NiSe [P42/mmc], +3% uniaxial strain along [001]
functional: PET-OMat-S (machine-learned potential)
strain energy: 4.815 meV atom⁻¹
uniaxial tensile stress (negative in compression): 2.740 GPa

I4NbS2Se2Ta, sheet, uniaxial strain of +3% in the sheet plane, transverse to the shortest primitive vector, no Poisson relaxation
functional: HSE06@PBE
ionization potential (IP): 5.40 eV